PBE gives a nanosheet of GeSSe (-1.2% uniaxial strain in its plane, at right angles to a shortest lattice vector) (remark: without LO-TO splitting) a maximum zone-center phonon frequency (no LO-TO splitting) of 355 cm⁻¹.
PBEsol gives HfWCo in Fmmm (-1.5% biaxial strain in the (100) plane) (remark: doubtful) a total energy per atom referenced to zero strain of 9.187 meV atom⁻¹.
PET-OMat-S+D3(BJ) (machine-learned potential) predicts that GaBNP in P$\bar{6}$m2 (+1% biaxial strain in the (0001) plane) has a volume per atom of 16 Å^3/atom.
PBE gives TaNbAsP in Cm (-2.4% uniaxial strain along [010]) a total energy per atom referenced to zero strain of 6.358 meV atom⁻¹ and a uniaxial stress σ (positive in tension) of -5.125 GPa.